same-plane divacancy V_2Se in freestanding 1L-GeSe (puckered phase)
functional: dielectric-dependent range-separated hybrid r2SCAN
remark: a charge is only barely stable; such values missed their lab check
transition level above valence band (+2/+1): 0.01 eV
transition level below conduction band (+2/+1): 2.65 eV
transition level relative to the vacuum level (+2/+1): -5.51 eV

amorphous InGaZnO4, O atom (bonded to 1 In, 1 Ga and 1 Zn; 3.02 Å from the defect) at an O vacancy (charge 0; the missing O was bonded to 1 In and 3 Zn; nearest metals Zn at 1.7 Å, Zn at 1.9 Å, In at 2.0 Å, Zn at 2.5 Å and Ga at 3.5 Å)
functional: HSE06 on r2SCAN geometries
remark: such values missed their lab check; a learned potential made the glass; it may ionize in a larger cell; the sign means little, as η is near 1
quadrupole coupling C_Q of ¹⁷O: 5.40 MHz

interstitial B in a heterostructure of monoclinic HfO2(001) between Ti3AlC(001) electrodes, in the electrode's outer plane at interface 1, 7.5×10¹³ per cm²
functional: PBEsol
remark: one site in one model; not checked against measurements
formation energy at the electrode's Fermi level (against α-rhombohedral B): -0.95 eV

pristine RuAl(110), surface Ru atom (bonded to 6 Al and 4 Ru, and to Si and Cl of the adsorbate; 0.2 Å above the adsorbate-free surface's top heavy atom; one of 2 alike) beside reacted Si2Cl6 (split into Cl3Si2 (on Ru) and 3 × Cl (on Al and Ru)), coverage 1.00 per nm²
functional: PBEsol ΔSCF on r2SCAN+rVV10 geometries
remark: its lab check passed, but had no case like this; its calibration, in a metal, may not carry over; other products may be lower
core-level Ru 3d5/2 binding energy (from the Fermi level, calibrated to one measured line): 279.03 eV

clean (0001) facet of Ru, reaction CHO2* + H2O → HCOOH + OH* at a full inhibitor layer of HCOOH (bound by HCOOH → CHO2* + ½ H2; 7.6 per nm²), 1.57 nm² cell
functional: RPBE//r2SCAN+rVV10
remark: r2SCAN+rVV10 missed its lab check on layers' densities and losses
activation barrier (from the adsorbed state): 1.81 eV
transition-state energy (relative to the separated reactants): 1.93 eV

metathesis reaction MoOCl3 + BH3 → MoH(O)Cl2 + BH2Cl in the gas phase
functional: r2SCAN-D4//ωB97X-D3(BJ)
remark: not checked against measurements
transition-state enthalpy at 298 K (relative to the separated reactants, doublet path, step 2 of 2): -76.3 kJ/mol

gas-phase dissociation AlMe2(vinyl) → AlMe(vinyl) + CH3
functional: ωB97M-V//ωB97X-D3(BJ)
remark: not checked against measurements
bond dissociation energy at 0 K: 3.66 eV

low quartz (SiO2), As_Si-F_O complex, charge -2
functional: r2SCAN
Bader charge of O (one atom 2.4 Å from the defect's centre): -1.60 e
Bader charge of O (one atom 2.5 Å from the defect's centre): -1.42 e
Bader charge of Si (one atom 2.7 Å from the defect's centre): 2.82 e
Bader charge of O (one atom 2.7 Å from the defect's centre): -1.43 e
Bader charge of Si (one atom 3.2 Å from the defect's centre): 3.19 e
Bader charge of O (one atom 3.5 Å from the defect's centre): -1.62 e

gas-phase dissociative ionization e⁻ + GaMeCl → GaMe + Cl⁺ + 2 e⁻
functional: B2GP-PLYP-D3(BJ)//ωB97X-D3(BJ)
remark: not checked against measurements
thermochemical threshold energy at 0 K: 15.81 eV

the gas-phase oxidative addition NbCp(CO)3 + H2 → NbH2Cp(CO)3
functional: transition-state theory with Eckart tunneling on ωB97M-V//ωB97X-D3(BJ)
remark: this method missed its lab check on rates; in ωB97M-V at 300 °C it's limited by collisions, so only an upper bound; overstated, as the saddle lies below the reactants; may be far slower at low pressure
log10 of the rate constant in cm³ molecule⁻¹ s⁻¹ (100 °C, high-pressure limit): -8.8
log10 of the rate constant in cm³ molecule⁻¹ s⁻¹ (200 °C, high-pressure limit): -8.8
log10 of the rate constant in cm³ molecule⁻¹ s⁻¹ (300 °C, high-pressure limit): -8.7
log10 of the rate constant in cm³ molecule⁻¹ s⁻¹ (400 °C, high-pressure limit): -8.7

Sc-substituted wurtzite GaN (25% cation-site substitution), (0001) film at 0% biaxial strain, one quasi-random Ga36Sc12N48 cell, single domain
functional: r2SCAN+rVV10
clamped-ion piezoelectric constant e33: -0.88 C/m²
internal-strain part of the piezoelectric constant e33: 2.40 C/m²
clamped-ion elastic constant C33: 383 GPa

an isolated pair of neutral Y and Tl atoms, lowest electronic state found, head-on collision, by centre-of-mass energy
functional: scalar-relativistic MP2
remark: not checked against measurements; lacks spin-orbit coupling, which matters here
distance of closest approach (at 10 eV): 1.855 Å
distance of closest approach (at 30 eV): 1.565 Å
distance of closest approach (at 100 eV): 1.245 Å

gaseous GaMe2Ph, name: dimethyl(phenyl)gallium
functional: ωB97M-V without VV10//ωB97X-D3(BJ)
dipole moment: 0.03 D

cyclo[CCH2CH2CHCHCH2CH2CH] adsorbed on Ir(111) precovered with 5.0 O per nm², 1.61 nm² cell
functional: RPBE//rev-vdW-DF2
remark: the same calculation in rev-vdW-DF2 missed its lab check on clean surfaces
formation energy (against CH4(g) and H2(g)): 9.80 eV

dissociative electron attachment to gas-phase Fe(C6H6) giving Fe⁻ + C6H6
functional: CCSD(T)//ωB97X-D3(BJ)
remark: not checked against measurements; some of this molecule's thresholds have a large triples correction
thermochemical threshold energy at 0 K: 0.89 eV

the gas-phase dissociative ionization e⁻ + SiH(OMe)3 → SiH(OMe)2⁺ + OCH3 + 2 e⁻
functional: B2GP-PLYP-D3(BJ)//ωB97X-D3(BJ)
remark: not checked against measurements
thermochemical threshold energy at 0 K: 11.45 eV

gaseous ZnF2, 10 Pa in 100 Pa of N2
functional: unimolecular rate theory on PBE0-D3(BJ)
remark: the same calculation in ωB97M-V missed its lab check on main-group rates
log10 of an upper bound on the total one-step unimolecular decomposition rate in s⁻¹ (100 °C): -55.6
log10 of an upper bound on the total one-step unimolecular decomposition rate in s⁻¹ (200 °C): -41.5
log10 of an upper bound on the total one-step unimolecular decomposition rate in s⁻¹ (300 °C): -32.4
log10 of an upper bound on the total one-step unimolecular decomposition rate in s⁻¹ (400 °C): -26.1

gaseous PtF2, 10 Pa in 100 Pa of N2
functional: unimolecular rate theory on ωB97M(2)//PBE0-D3(BJ)
remark: the same calculation in ωB97M-V missed its lab check on main-group rates; spin-orbit coupling is treated only roughly
log10 of an upper bound on the total one-step unimolecular decomposition rate in s⁻¹ (100 °C): -47.5
log10 of an upper bound on the total one-step unimolecular decomposition rate in s⁻¹ (200 °C): -35.2
log10 of an upper bound on the total one-step unimolecular decomposition rate in s⁻¹ (300 °C): -27.2
log10 of an upper bound on the total one-step unimolecular decomposition rate in s⁻¹ (400 °C): -21.6

the gas-phase dissociative ionization e⁻ + HfCl3(OSiH3) → HfCl2(OSiH3)⁺ + Cl + 2 e⁻
functional: r2SCAN-D4//ωB97X-D3(BJ)
remark: not checked against measurements
thermochemical threshold energy at 0 K: 12.58 eV

reaction Ir(Me-amd)* → Ir(CH3NC(CH2)NCH3)* + H* on Si-terminated IrSi(011) (axes b < a < c), Me-amd: N,N'-dimethylacetamidinate
functional: RPBE//rev-vdW-DF2
remark: this method puts whole depositions too far uphill
reaction energy (each species adsorbed separately): 0.56 eV

the second intermediate in the aqueous cleavage of the B-O bond of B(OH)F-OSi(OH)3 (a cluster model of borosilicate glass) by H3PO4, 3 further explicit waters, etchant at 1 mol/L, associative path; at this point: adduct
functional: ωB97M-V/SMD//B3LYP-D4
B-O Wiberg bond order (bond to the leaving group): 0.53
intrinsic atomic orbital charge on the central B: 0.96 e
intrinsic atomic orbital charge on the leaving O: -0.76 e

KNbO3 perovskite, (001) film at +2% biaxial strain, space group Amm2, pseudocubic axes a ≤ b
functional: LDA
remark: not checked against measurements
mean polar displacement of Nb along a: 0.142 Å
mean polar displacement of Nb along b: 0.142 Å
mean polar displacement of Nb along c: 0.000 Å

O vacancy near the amorphous HfO2/amorphous InGaZn4O7 interface, 6.6 Å into the amorphous InGaZn4O7 from interface 2, total charge +2, reaction: H in the O vacancy + H on a nearby anion → the vacancy + H2
functional: r2SCAN + harmonic transition-state theory
remark: one path at one site in one model; only H's modes are counted; no tunnelling; not checked against measurements
kinetic isotope effect on the forward rate, hydrogen over deuterium (at 125 °C): 2.5
kinetic isotope effect on the forward rate, hydrogen over deuterium (at 400 °C): 1.9
kinetic isotope effect on the reverse rate, hydrogen over deuterium (at 125 °C): 1.5
kinetic isotope effect on the reverse rate, hydrogen over deuterium (at 400 °C): 1.6

clean (110) facet of W, reaction MoCl5 → MoCl4* + Cl* at a full inhibitor layer of trichloro(propyl)silane (bound by Si(nPr)Cl3 → SiC3H7* + 3 Cl*; 1.3 per nm²), less one molecule per cell,, 1.48 nm² cell
functional: optB88-vdW//r2SCAN+rVV10
remark: not checked against measurements; the inhibitors move aside, over an unknown barrier
transition-state energy (relative to the separated reactants): -6.32 eV
shift of the transition-state energy by the inhibitor (inhibited less uninhibited surface, each at its best site): -0.33 eV

the reaction MoO2* → MoO* + O* on Si-terminated tetragonal MoSi2(112)
functional: r2SCAN+rVV10//rev-vdW-DF2
remark: the same calculation in rev-vdW-DF2 missed its lab check; a much lower path may exist
activation barrier from the adsorbed reactant: 1.35 eV

H_i in a-In-Ga-Zn-O (In:Ga:Zn = 1:1:2), 162-atom sample no. 7
functional: HSE06 (relaxed in HSE06) + transition-state theory with r2SCAN prefactors
remark: a learned potential made the glass; the activation energy is too high, to judge by measurements; corrected for the glass's own relaxation
activation energy of the defect's diffusivity (charge +1, 100 to 400 °C): 1.29 eV
log10 of the diffusivity's Arrhenius prefactor in cm²/s (charge +1, 100 to 400 °C): -0.9

uncovered (110) face of molybdenum, Cl atom (bonded to 3 Mo of the surface) of the adsorbed product of the step BCl3 → BCl2* + Cl*, coverage 0.89 per nm²
functional: r2SCAN+rVV10
remark: the product may have lower forms
shortest bond length Cl-Mo (to the surface): 2.50 Å
longest bond length Cl-Mo (to the surface): 2.57 Å
height above the adsorbate-free surface's top heavy atom: 1.9 Å

aqueous Si-Ge scission with OH⁻ as the etching species (Si(GeH3)2(OH)-GeH3 cluster for SiGe), 3 further explicit waters, etchant at 1 mol/L, associative path
functional: LC-ωPBE-D3(BJ)/SMD//B3LYP-D4
remark: this method missed its lab check
Gibbs energy of the reactant complex relative to the separated reactants (25 °C): -12.1 kJ/mol
Gibbs energy of the first transition state relative to the separated reactants (Si-O forms, 25 °C): 52.3 kJ/mol
Gibbs energy of the first intermediate relative to the separated reactants (adduct, 25 °C): 26.7 kJ/mol
Gibbs energy of the second transition state relative to the separated reactants (Si-Ge breaks, 25 °C): 38.7 kJ/mol
Gibbs energy of the second intermediate relative to the separated reactants (with the bond broken and a new group on the center, 25 °C): 3.5 kJ/mol
Gibbs energy of the third transition state relative to the separated reactants (H transfer, 25 °C): 8.5 kJ/mol

aqueous cleavage of the Si-O bond of SiF-O at a corner of the cube Si8O12, whose other corners bear H (a cluster model of SiO2) by H3PO4, 3 further explicit waters, etchant at 1 mol/L, associative path
functional: B3LYP-D4/C-PCM
remark: this method missed its lab check
Gibbs energy rise at 25 °C (between the two points that set ωB97M-V's barrier): 63.1 kJ/mol

α-Al2O3, V_O center, charge 0, atom: Al with 5 O at 1.87 to 2.05 Å, 1.8 Å from the defect
functional: r2SCAN
remark: the vacancy's electrons may be shared out unevenly
Bader charge of Al (ground state): 1.83 e
change in the Bader charge of Al (from the perfect crystal): -0.68 e

gas-phase reaction Al(CH3CH(CH2)CH3)3 → Al(CH3CH(CH2)CH3) + CH3CH(CH3)CH2CH2CH(CH3)CH3
functional: ωB97M(2)//PBE0-D3(BJ)
remark: not checked against measurements
reaction enthalpy at 298 K: 133.3 kJ/mol

unimolecular decomposition of ReO2H(g) to Re(O)H(g) and O(g)
functional: ωB97M-V//ωB97X-D3(BJ)
remark: not checked against measurements; a ground state's spin is unsure
bond dissociation energy at 0 K: 6.61 eV